DFT results

trigonal AgAlTi2O6 (P31m) | DFT-r2SCAN | net magnetization 0.00 μB per atom
orthorhombic Sb2Te2S (Pnma) | vdW-DF3-opt2 | net magnetization 0.00 μB per atom
BiAlO3 (Cm) | optB86b-vdW | net magnetization 0.00 μB per atom
rhombohedral Th2ReTe (R-3m) | r2SCAN+rVV10 | net magnetization 0.00 μB per atom
orthorhombic Ca3Fe2B4C4P2 (Ccce) | DFT-r2SCAN | net magnetization 0.00 μB per atom
orthorhombic BaCa2O3 (Pnma) | DFT-r2SCAN | net magnetization 0.00 μB per atom
tetragonal Ba2CrMn2P2O2 (I-4m2) | DFT-r2SCAN | net magnetization 0.58 μB per atom
monoclinic BiSb2Se5 (P2_1/m) | r2SCAN+rVV10 | net magnetization 0.00 μB per atom
CuH (P63mc) | DFT-r2SCAN | net magnetization 0.00 μB per atom
monoclinic V7CrGa4N4 (Pm) | DFT-r2SCAN (remark: the magnetic order is undecided) | net magnetization 0.00 μB per atom
tetragonal Mn7As3 (I4/mmm) | r2SCAN+rVV10 | net magnetization 0.00 μB per atom
tetragonal KGaSe2 (I-4m2) | r2SCAN+rVV10 | net magnetization 0.00 μB per atom
monoclinic NiWO4 (Pc) | r2SCAN+U+rVV10 | net magnetization 0.00 μB per atom
cubic FeCoPd14Be16 (Fm-3m) | DFT-r2SCAN | net magnetization 0.00 μB per atom
Na3Cd4VS8 (P-4) | DFT-r2SCAN | net magnetization 0.00 μB per atom
monoclinic Ni2IrO5 (P2_1/c) | r2SCAN+U (remark: the magnetic order is undecided) | net magnetization 0.20 μB per atom